With DFT-HSE06, we obtain for a (110) thin film of Sn2Ca2AsP (thickness t ≈ 12 Å) a density of states within about 0.2 eV of the Fermi energy of 0.216 states/eV per atom.
With DFT-PBEsol, we obtain for the (10-10) surface plane of RuB [P63/mmc] (film thickness 4.9 Å) a density of states within about 0.2 eV of the Fermi energy of 0.603 states/eV per atom.
With DFT-PBEsol, we obtain for the (010) surface plane of ZrScGe4 [Amm2] (film thickness 5.7 Å) a density of states within about 0.2 eV of the Fermi energy of 0.795 states/eV per atom.
With v2-sregTM, we obtain for the (001) surface plane of Co2TaB4 [Immm] (film thickness 12.4 Å) a density of states within about 0.2 eV of the Fermi energy of 0.472 states/eV per atom.
With DFT (LDA), we obtain for the (11-20) surface of Sc2InS [R-3m] (7.1 Å film) a density of states within about 0.2 eV of the Fermi energy of 0.776 states/eV per atom.
Calculations on the (001) surface plane of Ca8PN4 [F-43m] (film thickness 15.7 Å) with DFT-HSE06 yield a density of states within about 0.2 eV of the Fermi energy of 0.210 states/eV per atom.
With DFT-r2SCAN, we obtain for Ru2TaTi3 [P4/mmm] a density of states within about 0.2 eV of the Fermi energy of 0.635 states/eV per atom.
With HSE12s, we obtain for the (100) surface plane of WCo2Si2 [I4/mmm] (film thickness 3.5 Å) a density of states within about 0.2 eV of the Fermi energy of 0.410 states/eV per atom, a spin polarization near the Fermi level of 24.24 % and a maximum spin magnetic moment on a single atom of 2.044 μ_B.
With DFT-r2SCAN, we obtain for the (0001) surface plane of Sc3YMg3 [P63/m] (film thickness 10.5 Å) a density of states within about 0.2 eV of the Fermi energy of 1.628 states/eV per atom.
With DFT (LDA), we obtain for the (110) surface plane of PdNb [P4/mmm] (film thickness 9.8 Å) a density of states within about 0.2 eV of the Fermi energy of 0.975 states/eV per atom.
Calculations on a (001) thin film of Ir4In2CaGe4 (~13 Å thick, indexed on the ordered crystal's axes, outermost Ge replaced by Si) with DFT (LDA) yield a density of states within about 0.2 eV of the Fermi energy of 0.470 states/eV per atom.
With DFT-PBEsol, we obtain for the (010) surface plane of AlRu3Sc2 [Cmmm] (film thickness 19.7 Å) a density of states within about 0.2 eV of the Fermi energy of 0.959 states/eV per atom.
With DFT-HSE06, we obtain for the (010) surface plane of BiSnAu2In [C2/m] (film thickness 6.7 Å) (remark: doubtful) a density of states within about 0.2 eV of the Fermi energy of 0.295 states/eV per atom.
With r²SCAN+SOC, we obtain for the (110) surface plane of B2 RuV [Pm-3m] (film thickness 4.2 Å) a density of states within about 0.2 eV of the Fermi energy of 0.983 states/eV per atom.
Calculations on the (110) surface plane of GaCoFeSi [F-43m] (film thickness 5.9 Å) with DFT-PBEsol yield a density of states within about 0.2 eV of the Fermi energy of 0.984 states/eV per atom.
With DFT-PBEsol, we obtain for the (110) surface plane of SnRuVTi [F-43m] (film thickness 6.7 Å) a density of states within about 0.2 eV of the Fermi energy of 0.936 states/eV per atom, a spin polarization near the Fermi level of 29.14 % and a maximum spin magnetic moment on a single atom of 2.196 μ_B.
Calculations on PdY2Ge [Amm2] with TM yield a density of states within about 0.2 eV of the Fermi energy of 0.550 states/eV per atom and a mean magnitude of the group velocity on the Fermi surface of 3.248 10⁵ m/s.
Calculations on Pt4Ni3Ga [I4/mmm] with DFT-PBEsol yield a density of states within about 0.2 eV of the Fermi energy of 1.208 states/eV per atom, a spin polarization near the Fermi level of -43.62 %, a G_Hill of 90.54 GPa, a Young's modulus (Voigt–Reuss–Hill average) of 241.5 GPa, an elastic modulus C11 of 340.1 GPa and an elastic modulus C12 of 195.8 GPa.
With TM, we obtain for the (110) surface plane of PtSrAs [I41md] (film thickness 13.6 Å) a density of states within about 0.2 eV of the Fermi energy of 0.477 states/eV per atom.
Calculations on the (10-10) surface of PtTe [P63/mmc] (11.0 Å film) with DFT-r2SCAN yield a density of states within about 0.2 eV of the Fermi energy of 0.514 states/eV per atom.
With r²SCAN+SOC, we obtain for the (110) surface of RuPdGa2 [P4/mmm] (10.8 Å film) (remark: doubtful) a density of states within about 0.2 eV of the Fermi energy of 0.414 states/eV per atom.
With DFT-r2SCAN, we obtain for the (10-10) surface of Mn2Ga2Ge [P-3m1] (3.5 Å film) a density of states within about 0.2 eV of the Fermi energy of 0.454 states/eV per atom, a spin polarization near the Fermi level of 10.02 % and a maximum spin magnetic moment on a single atom of 3.972 μ_B.
With HSE03, we obtain for a (110) thin film of Cu2RhHf3 (parent-cubic {110} orientation, thickness of about 9 Å, with replacement of the outermost copper by nickel) a density of states within about 0.2 eV of the Fermi energy of 0.603 states/eV per atom.
With DFT-r2SCAN, we obtain for the (100) surface of GdScGe [I4/mmm] (8.4 Å film) a density of states within about 0.2 eV of the Fermi energy of 0.617 states/eV per atom, a spin polarization near the Fermi level of 71.81 % and a maximum spin magnetic moment on a single atom of 7.041 μ_B.